Q: What does r2SCAN+rVV10 give for wurtzite GaN with 33.3% Gd on the cation sublattice ((0001) film at +1% biaxial strain, one quasi-random Ga32Gd16N48 cell) (remark: not checked against measurements)?
A: The k_t^2 is 9.5 %.

Task: estimate the HSE06-D3//r2SCAN+rVV10 result for HCl adsorbate on the (110) face of chlorinated rutile TiO2, 2.6 terminal Cl/nm² and 2.6 bridging Cl/nm² (coverage 0.87 per nm², intact) (remark: not checked against measurements; depends on the slab's thickness).
Answer: binding energy to the surface (negative if bound) -0.69 eV

Q: What does ωB97M-V//ωB97X-D3(BJ) give for the gas-phase dissociation IrCp(thf)⁻ (in loosely held pieces) → IrCp⁻ + THF (thf: tetrahydrofuran) (remark: not checked against measurements; a ground state's spin is unsure)?
A: The dissociation energy (T = 0 K) is 0.34 eV.

Task: estimate the RPBE//rev-vdW-DF2 result for the surface reaction Al(CH3)I2_ads → Al(CH3)I_ads + I_ads on single-crystal Cu(111) (remark: this method puts whole depositions too far uphill; a bond is so stretched that an adsorbate may be little more than its pieces).
Answer: Δ_rE for separately adsorbed species -0.01 eV

Task: estimate the rev-vdW-DF2 on r2SCAN+rVV10 geometries result for the reaction P=O + HF → P(F)-OH of one molecule with one P=O bond in Si28B6P4O75 model of BPSG with three B and two P for every 14 Si (mean over 3 typical bonds) (remark: the same calculation in r2SCAN+rVV10 missed its lab check on reaction energies; the glass is a bond-switching model).
Answer: overall reaction energy from the free gas molecule and guest-free glass to the product (negative if downhill) -0.16 eV

Q: What does optB88-vdW//rev-vdW-DF2 give for the reaction cyclo[CH2CH2CH2CH2CHCH]* → cyclo[CH2CH2CH2CHCHCH]* + H* on Si-terminated C54-TiSi2(111) (remark: not checked against measurements)?
A: The Δ_rE for separately adsorbed species is 0.40 eV.

Task: estimate the r2SCAN+rVV10 result for AlN, layered hexagonal, buckling suppressed by constraint, cation-site dopants Ca (16.7%) and Ta (8.33%) (stress-free, one quasi-random Al36Ca8Ta4N48 cell).
Answer: cell volume divided by the number of cation sites 22.09 Å^3 and ratio of the c to the a lattice parameter 1.242

Q: What does HSE06-D3//r2SCAN+rVV10 give for AlCl3 adsorbed on H-terminated Si(100)-(2×1) with one H per dimer atom (coverage 0.85 per nm², intact) (remark: not checked against measurements; counts from the monomer, though the vapour can be largely dimers)?
A: The binding energy to the surface (negative if bound) is -0.93 eV.

Q: What does HSE06 on r2SCAN+rVV10 geometries give for a vacuum-separated Hf0.5Zr0.5O2 (010) slab containing 8 cation planes and constructed from the non-centrosymmetric orthorhombic structure (space group Pca2_1) (polar axis c, Hf and Zr in alternate planes, with 2 × (O replaced by 2 F) on each face per 27 Å² cell) (remark: not checked against measurements)?
A: The surface energy (mean of both faces, relative to the crystal and free HF and H2O at 0 K) is -1.06 J/m2, the ΔE vs. bulk m-phase (P21/c) and free HF and H2O at 0 K is -153.9 meV per cation, the energy of the parent bulk crystal relative to the bulk monoclinic (P21/c) phase is 66.5 meV per cation, the reaction energy relative to the bare film per O replaced by 2 F, consuming HF and releasing H2O (negative if favorable) is -2.397 eV, the magnitude of the vacuum-level step across the film is 0.00 eV and the IP − IP_bare (each from the bulk valence band edge and averaged over both faces) is 0.15 eV.

Task: estimate the HSE06 result for copper incorporated on the silicon sublattice in zinc-blende Si0.5Ge0.5 (an ordered alloy, charge 0, spin 1/2, about Cs symmetry, nucleus: Cu with 4 Ge at 2.33 to 2.39 Å, part of the defect, 2.39 Å from the atom with the most spin) (remark: transition-metal guests' couplings missed their lab check; not the lowest state that a search found; not HSE06's ground state; probably depends on the cell's size; a mean over unlike nuclei or directions; sensitive to the k-mesh; much of the isotropic part may be the PAW potential's error; rough, as it's sensitive to the k-mesh; the orbital term is left out, and may be large).
Answer: ⁶³Cu HFC principal component of least magnitude 48.5 MHz, intermediate-magnitude principal value of the ⁶³Cu hyperfine tensor -81.6 MHz, principal value of A(⁶³Cu) with the largest magnitude -135 MHz and core spin-polarization contribution to A_iso(⁶³Cu) -14.8 MHz

Q: What does r²SCAN give for the fluorine-fluorine pair (F_O–F_O) in monoclinic hafnium oxide (charge 0, on the O site with 3 Hf at 2.04 to 2.14 Å) (remark: such values missed their lab check)?
A: The initial-state O 1s BE shift vs. pristine bulk (one atom, 3.8 Å from defect center) is -0.08 eV, the initial-state O 1s BE shift vs. pristine bulk (one atom, 3.9 Å from defect center) is -0.02 eV, the initial-state O 1s core-level binding-energy shift relative to the perfect crystal (single atom 4.0 Å from the defect center, lower value of the 2 inequivalent sites at that distance) is -0.18 eV and the initial-state O 1s core-level shift (CLS, binding-energy scale) from pristine bulk for one atom in the shell 4.0 Å from the defect center, higher in value of the shell's 2 site classes is 0.09 eV.

Q: What does HSE06 give for Si on N's site in wurtzite AlN (P63mc) (charge +2, spin 3/2, about C3v symmetry, nucleus: Al with 4 N at 1.85 to 1.94 Å and 1 Al at 2.61 Å, 4.6 Å from the atom with the most spin, mean of 3 alike) (remark: the isotropic part lacks core polarization)?
A: The aluminum-27 A-tensor principal value closest to zero is 2.85 MHz, the principal ²⁷Al hyperfine coupling of second-largest magnitude is 3.02 MHz and the largest-magnitude principal component of A(²⁷Al) is 5.29 MHz.

Task: estimate the DD-r2SCAN result for the fluorine-fluorine pair (F_O–F_O) in MgO (magnesium oxide) (No. 225) (in its lowest form at each charge) (remark: the pair may not be bound; not checked against measurements).
Answer: charge-state +2 relaxation volume, Fermi level pinned to the valence band edge 5.0 Å^3, relaxation volume ΔV_rel of the +2 charge state, Fermi energy at the conduction band edge 25.7 Å^3, lower bound over defect orientations of the formation energy change per unit tensile biaxial strain in the (001) plane, charge +2, Fermi level at VBM -86 meV/%, max. slope of formation energy vs. (001) biaxial tensile strain across orientational variants of the defect, q = +2, E_F = VBM -75 meV/%, rate of change of the formation energy with uniaxial-stress tensile strain along [110], q = +2, Fermi energy at the valence band edge, lowest value over orientations -42 meV/% and max ∂E_form/∂ε for [110] uniaxial stress, tension positive, maximum taken over orientations, charge state q = +2, ε_F = VBM -35 meV/%

Task: estimate the RPBE//rev-vdW-DF2 result for the surface reaction Al(CH3)* + H* = Al* + CH4* on the Al/Rh-terminated (110) facet of RhAl (remark: this method puts whole depositions too far uphill).
Answer: Δ_rE for separately adsorbed species 0.71 eV

Task: estimate the binary-encounter-Bethe (BEB) theory on Hartree-Fock orbitals with an ωB97M-V threshold result for gaseous C2H5I (name: iodoethane) (remark: not checked against measurements).
Answer: total electron-impact ionization cross section Q_ion(10 eV) 0.389 Å², total electron-impact ionization cross section Q_ion(12 eV) 1.37 Å², total electron-impact ionization cross section Q_ion(15 eV) 2.95 Å², total electron-impact ionization cross section Q_ion(20 eV) 5.50 Å², total electron-impact ionization cross section Q_ion(30 eV) 8.75 Å² and total electron-impact ionization cross section Q_ion(50 eV) 11.0 Å²

Task: estimate the PBEsol + harmonic transition-state theory on rescaled r2SCAN geometries and vibrations result for H migration by the interstitial mechanism in Ti (P63/mmc) (no tunneling, in the slowest direction, nearly isotropic) (remark: the same calculation in r2SCAN missed its lab check on activation energies).
Answer: log₁₀ D (D in m²/s) at 100 °C -13.9, log₁₀ D (D in m²/s) at 400 °C -10.4, log₁₀ D (D in m²/s) at 800 °C -8.8, effective activation energy of diffusivity, −k_B d(ln D)/d(1/T), at 400 °C 0.58 eV and log₁₀[D₀/(m² s⁻¹)] at 400 °C -6.1

Q: What does RPBE//rev-vdW-DF2 give for the elementary step SiH3OC(CH3)(CHC(CH3)(O))(ads) → acac(ads) + SiH3(ads) on the Ni(111) surface (acac: acetylacetonate) (remark: a lower, chelated state may have been missed; the path may rise further; it probably has a faster way to split; only an estimate, as no saddle converged; the reactant is unbound in this method, so this means little)?
A: The transition-state energy relative to the adsorbed reactant is 0.60 eV.

Q: What does HSE06 give for interstitial hydrogen near the 4H-SiC(1-100)/SiO2 interface (2.9 Å into the 4H-SiC from interface 1, bonded to 1 C + 1 Si at charge +1, bonded to 3 Si at charge -1) (remark: one site in one model; a metastable level; its depth differs with its charge; this method missed its lab check)?
A: The thermodynamic charge-state transition energy (0/-1) measured from the valence band top of 4H-SiC is 1.32 eV, the energy of the 4H-SiC CBM above the 0/-1 transition level is 1.81 eV, the E_t − E_v (0/-1), a-SiO2 is 3.47 eV and the CTL (0/-1) depth below the a-SiO2 CBM is 4.00 eV.

Task: estimate the B2GP-PLYP-D3(BJ)//ωB97X-D3(BJ) result for MoCl2Br → MoCl2 + Br (gas phase) (remark: not checked against measurements).
Answer: energy required to break the bond at T = 0 K 3.43 eV

Q: What does HSE06 on r2SCAN geometries give for the O atom (of those within 4 Å) whose 1s level changes most at an O vacancy (charge 0) in amorphous In-Ga-Zn oxide (In:Ga:Zn = 2:1:1) (remark: such values missed their lab check; a learned potential made the glass; some sites may ionize in a larger cell; some sites include a lasting rearrangement of the glass)?
A: The mean abs(C_Q) of ¹⁷O bonded to 2 In and 1 Zn (4 sites) is 4.74 MHz.

Q: What does RPBE give for the Sc adatom on Al-terminated L12 Al3Sc(110) (ideal cut, lowest-energy termination) (remark: the same calculation in r2SCAN missed its lab check on pure metals' adatoms; its lowest form is Sc on Al's site plus Al adatom; uses lower magnetic states in which it wasn't relaxed)?
A: The migration energy barrier in the [001] direction is 0.87 eV, the activation energy for diffusion along [001] (formation + migration), stoichiometric crystal at 300 °C is 1.55 eV, the E‡ for migration parallel to [001], relative to the unreconstructed defect configuration is 0.87 eV, the migration barrier perpendicular to [001] is 0.94 eV, the activation energy Q for diffusion transverse to [001], formation plus migration, at exact stoichiometry and 300 °C is 1.62 eV and the energy of the saddle point for diffusion perpendicular to [001] with respect to the unreconstructed defect is 0.94 eV.

Task: estimate the r2SCAN+rVV10 result for the reaction C6H17N2Si* + H2 → SiMe2(NMe2)2 + H* at a full inhibitor layer of bis(dimethylamino)dimethylsilane (bound by SiMe2(NMe2)2 → SiC6H17N2* + ½ H2; 2.0 per nm²) on clean (110) surface of molybdenum (1.54 nm² cell) (remark: this method missed its lab check on layers' densities and losses).
Answer: energy of the adsorbed products relative to the separated reactants -0.44 eV, reaction energy between isolated reactants and isolated products 0.35 eV and energy of desorption of the volatile product 0.79 eV

Task: estimate the HSE06//r2SCAN+rVV10 result for a restructured amorphous Al2O3 surface bearing OH groups following uptake of 7.2 HCl per nm² (1.11 nm² cell) (remark: a rebuilt layer, which a real surface needn't reach; one patch of a glass that a learned potential made).
Answer: highest occupied state of the slab's upper half relative to the vacuum level -8.59 eV and LUMO level of the upper half of the slab relative to vacuum -2.37 eV

Q: What does r²SCAN give for CaMg2 (P63/mmc) (r2SCAN structure)?
A: The average carrier speed at the Fermi level is 6.24 ×10⁵ m/s.